Within r2SCAN, the Mn-Zn compound Mn4Zn5 (No. 139) (remark: metallic, and in good metals electrons carry most of the heat) is found to have a ratio of bulk modulus to shear modulus of 1.53, a longitudinal elastic wave velocity (vl) of 4.81 km/s, a vt of 2.84 km/s, a mean sound velocity vm of 3.15 km/s, a Debye temperature of 388 K and a minimum lattice thermal conductivity of 1.0 W/mK.

TbMg2 Laves phase was studied in r2SCAN (remark: metallic, and in good metals electrons carry most of the heat), where its ratio of bulk modulus to shear modulus equals 1.86, its longitudinal elastic wave velocity (vl) equals 4.15 km/s, its vt equals 2.32 km/s, its mean sound velocity vm equals 2.58 km/s, its Debye temperature equals 260 K and its minimum lattice thermal conductivity equals 0.56 W/mK.

Within r2SCAN, the zinc scandium fluoride ZnSc2F8 (No. 12) is found to have a ratio of bulk modulus to shear modulus of 2.17, a longitudinal elastic wave velocity (vl) of 6.10 km/s, a vt of 3.26 km/s, a mean sound velocity vm of 3.64 km/s, a Debye temperature of 472 K and a minimum lattice thermal conductivity of 1.3 W/mK.

C14H12MnN2O6 (No. 14) was studied in r2SCAN+rVV10, where its ratio of bulk modulus to shear modulus equals 2.18, its longitudinal elastic wave velocity (vl) equals 4.72 km/s, its vt equals 2.52 km/s, its mean sound velocity vm equals 2.81 km/s, its Debye temperature equals 390 K and its minimum lattice thermal conductivity equals 1.2 W/mK.